formula	space group	theory	DOS at the Fermi level [states/eV per atom]	Fermi-surface average of v_F [10⁵ m/s]
titanium germanide (TiGe)	P4/nmm	DFT (PBE)	0.620	4.459